First-principles data

We ran a photovoltaic cell's simulation (drift-diffusion, with HSE06's gap and AMSET on r²SCAN's bands) on MgNdAsO in #129 and found that its laser power converter efficiency at a wavelength of 450 nm is 28.13 %, its FF under 450 nm laser irradiation is 73 %, its zero-bias spectral responsivity (SR) at a laser wavelength of 450 nm is 288 mA/W and its Voc (450 nm laser) is 1.34 V.
When defect chalcopyrite cadmium thiogallate is calculated with a photovoltaic cell's simulation (drift-diffusion, with HSE06's gap and AMSET on r²SCAN's bands), the laser power converter efficiency at a wavelength of 450 nm is 0.00 %.
We ran a photovoltaic cell's simulation (drift-diffusion, with HSE06's gap and AMSET on r²SCAN's bands) on Mo$_{3}$Li$_{2}$S$_{4}$ in #1 and found that its laser power converter efficiency at a wavelength of 450 nm is 51.0 %, its FF under 450 nm laser irradiation is 88 %, its zero-bias spectral responsivity (SR) at a laser wavelength of 450 nm is 352 mA/W and its Voc (450 nm laser) is 1.64 V.
We ran a photovoltaic cell's simulation (drift-diffusion, with HSE06's gap and AMSET on r²SCAN's bands) on chalcopyrite magnesium silicon arsenide and found that its laser power converter efficiency at a wavelength of 450 nm is 38.08 %, its FF under 450 nm laser irradiation is 85 %, its zero-bias spectral responsivity (SR) at a laser wavelength of 450 nm is 352 mA/W and its Voc (450 nm laser) is 1.28 V.